Simulation summary

## BaC$_{2}$ (space group C2/m), at the lattice parameters of CaC$_{2}$
DFT-HSE06 results
average nearest-neighbor distance: 1.677 angstrom
mean distance d$_{avg}$ of the 9 nearest atoms from the Ba site: 2.786 angstrom

## Cr$_{4}$Mg$_{2}$CAs (space group P$\bar{3}$m1)
AM05 results
density of electronic states g(E) within roughly 0.2 eV on either side of the Fermi level: 1.010 states/eV per atom
highest spin moment of any atom: 0.000 μB